r2SCAN predicts that Ti$_{4}$Fe$_{2}$In$_{5}$ (space group No. 10) has a second-order elastic constant C$_{44}$ of 58.9 GPa, a second-order elastic constant C$_{55}$ of 52.9 GPa, a second-order elastic constant C$_{66}$ of 63.5 GPa, a second-order elastic constant C$_{15}$ of -15.9 GPa, a second-order elastic constant C$_{25}$ of 8.4 GPa and a second-order elastic constant C$_{35}$ of 6.4 GPa. r2SCAN + spin-orbit coupling gives ZrTeO$_{5}$ (space group No. 15) a valence-band spin splitting of 0.00 meV, a k-linear spin-splitting coefficient of the valence band of 0.00 eV Å, a spin-splitting energy ΔE (CB) of 0.00 meV and a SOC-induced spin-splitting parameter α (conduction band) of 0.00 eV Å. r2SCAN gives Ag$_{4}$BrClF$_{2}$ (space group No. 59) a mean Bader effective charge Q$_{B}$ of Ag of 0.63 e, a mean Bader effective charge Q$_{B}$ of Br of -0.48 e, a mean Bader effective charge Q$_{B}$ of Cl of -0.55 e and a mean Bader effective charge Q$_{B}$ of F of -0.75 e. r2SCAN+rVV10 shifted to the HSE06 gap predicts that C$_{12}$H$_{12}$CoN$_{8}$O$_{2}$ (space group No. 14) has an index of refraction at 14° to the a-axis for a wavelength of 589 nm of 1.64, a refractive index for 589 nm light polarised parallel to the b-axis of 1.81 and a principal refractive index at 589 nm (axis inclined 33° to c) of 2.10.